At the optB88-vdW level, the (11-20) surface of Al2CO in P-6m2 (5.2 Å film) (remark: doubtful: it includes the strain energy of another functional's geometry) shows a specific surface energy of 1.50 J/m^2.
At the DFT (PBEsol) level, a (010) slab of ordered Zr0.5Ti0.5N in C2/m (14.0 Å slab) shows a specific surface energy of 2.73 J/m^2.
According to DFT-LDA, a (0001) slab of hcp cadmium in P6_3/mmc (13.2 Å slab) has a specific surface energy of 0.58 J/m^2. Experimentally, Cd (phase not stated) has a mean surface energy of 0.67 J/m² (573 K).
According to DFT (PBE), a (11-20) slab of manganese antimonide (MnSb) in P6_3/mmc (8.0 Å slab) (remark: doubtful: it includes the strain energy of another functional's geometry) has a specific surface energy of 0.99 J/m^2.
At the DFT-LDA level, a (001) slab of AuAl in Pnma (6.3 Å slab) (remark: doubtful: it includes the strain energy of another functional's geometry) shows a specific surface energy of 1.36 J/m^2.
According to vdW-DF-cx, the (010) surface of HfTiO4 in P21212 (10.1 Å film) (remark: doubtful: it includes the strain energy of another functional's geometry) has a specific surface energy of 1.53 J/m^2.
According to DFT (PBE), a (100) slab of La4BiSb in I4mm (7.0 Å slab) has a specific surface energy of 0.77 J/m^2.
According to SCAN, a (001) slab of t-lanthanum niobate (11.5 Å slab) (remark: doubtful: it includes the strain energy of another functional's geometry) has a specific surface energy of 0.81 J/m^2.
According to revPBE, a (010) slab of WSiGe in Pmmn (8.1 Å slab) (remark: doubtful: it includes the strain energy of another functional's geometry) has a specific surface energy of 1.73 J/m^2.
According to MEAM (force field), a (0001) slab of Fe4CoNi2 in R-3m (17.2 Å slab) has a specific surface energy of 2.38 J/m^2.
At the PET-OMat-S (machine-learned potential) level, a (11-20) slab of GdInN2 in R-3m (3.5 Å slab) shows a specific surface energy of 1.17 J/m^2.
According to r2SCAN meta-GGA, a (010) slab of magnesium germanium phosphide (MgGeP2) in Pna2_1 (12.2 Å slab) has a specific surface energy of 0.70 J/m^2.
At the PBEsol+D3 level, the (11-20) surface of Ga3PAsSb in P3m1 (8.1 Å film) (remark: doubtful: it includes the strain energy of another functional's geometry) shows a specific surface energy of 0.78 J/m^2.
According to SevenNet-l3i5 (machine-learned potential), the (001) surface of Sc2AlN3 in I4/mmm (13.1 Å film) has a specific surface energy of 0.79 J/m^2.
According to PET-OMAD-S (machine-learned potential), a (100) slab of TaVO5 in Pmn2_1 (5.6 Å slab) has a specific surface energy of 0.58 J/m^2.
According to DFT (PBEsol), the (100) surface of Ti4CN in I-4m2 (4.2 Å film) has a specific surface energy of 2.06 J/m^2.
At the DFT (PBE) level, a (100) slab of β-gallium oxide in C2/m (11.9 Å slab) (remark: doubtful: it includes the strain energy of another functional's geometry) shows a specific surface energy of 0.43 J/m^2.
According to DFT (PBE), a (001) slab of MoNi in P4/nmm (10.9 Å slab) has a specific surface energy of 3.51 J/m^2.
At the PW91 level, a (100) slab of ordered Sn0.5Si0.5O2 in P-42_1m (8.9 Å slab) (remark: doubtful: it includes the strain energy of another functional's geometry) shows a specific surface energy of 0.80 J/m^2.
At the PET-OMat-S (machine-learned potential) level, a (11-20) slab of CoCuSi4 in R-3m (5.8 Å slab) shows a specific surface energy of 1.21 J/m^2.
At the DFT-LDA level, the (11-20) surface of NbP in P-6m2 (6.7 Å film) (remark: doubtful: it includes the strain energy of another functional's geometry) shows a specific surface energy of 2.63 J/m^2.
According to PET-OMAD-S (machine-learned potential), the (11-20) surface of KYS2 in R-3m (4.1 Å film) has a specific surface energy of 0.57 J/m^2.
According to MACE-MPA-0 (machine-learned potential), a (10-10) slab of silver subfluoride (Ag2F) in P-3m1 (5.1 Å slab) has a specific surface energy of 0.48 J/m^2.
According to PET-OMAD-S (machine-learned potential), the (010) surface of Ga2Al3As2Sb3 in Cm (8.5 Å film) has a specific surface energy of 0.59 J/m^2.